First-principles data

Ba3TiO5 (#140)
functional: RPBE
remark: doubtful: it includes the strain energy of another functional's geometry
energy of formation: -2.7 eV per atom